{"compound": "TiAl3-type InPd3", "space_group": "I4/mmm, no. 139", "method": "PBE", "cell volume per atom [A^3/atom]": 16.5}